First-principles data

Task: estimate the PBEsol result for SiC: 4H-SiC with 2 Cl and 1 H added, in charge state +2, structure 1b904c.
Answer: relative energy (starting structure = 0) -0.90 eV

Task: estimate the r2SCAN meta-GGA result for Si: silicon with 1 F and 1 Sn added, and 3 Si removed, in charge state −1, structure 1486ff.
Answer: relative energy (starting structure = 0) -1.43 eV

Q: What does PBEsol give for SiO2: α-quartz with 1 O and 1 H added, in charge state +1, structure c574ab?
A: The relative energy (starting structure = 0) is 0.12 eV.

Q: What does PBEsol give for HfO2: polar orthorhombic HfO2 with 1 N, 1 Ti and 1 H added, and 1 Hf and 2 O removed, in charge state +2, structure e2bfd4?
A: The relative energy (starting structure = 0) is -0.80 eV.

Q: What does PBEsol give for MoS2: monolayer MoS2 with 3 O added, structure 925966?
A: The relative energy (starting structure = 0) is -5.36 eV.

Task: estimate the r2SCAN meta-GGA result for ZrO2: monoclinic ZrO2 with 1 N and 3 H added, and 2 O removed, in charge state +2, structure 6e9b02.
Answer: relative energy (starting structure = 0) -4.79 eV

Q: What does PBEsol give for Al2O3: α-Al2O3 with 1 N added and 3 O removed, in charge state +1, structure d544ec?
A: The relative energy (starting structure = 0) is 0.08 eV.

Q: What does PBEsol give for GaAs: GaAs with 3 As removed, in charge state −1, structure 239fbc?
A: The relative energy (starting structure = 0) is -0.17 eV.

Task: estimate the PBEsol result for the defect complex in GaN formed by adding 1 F, 1 N and 1 Si and removing 1 Ga (structure 891653).
Answer: relative energy (starting structure = 0) -0.57 eV